compound; symmetry; functional; elastic modulus c11 [GPa]; elastic modulus c12 [GPa]; elastic modulus c13 [GPa]; elastic modulus c22 [GPa]; elastic modulus c23 [GPa]; elastic modulus c33 [GPa]
Al9Mn2; P2_1/c; r2SCAN; 147; 33.7; 38.8; 163; 59.7; 110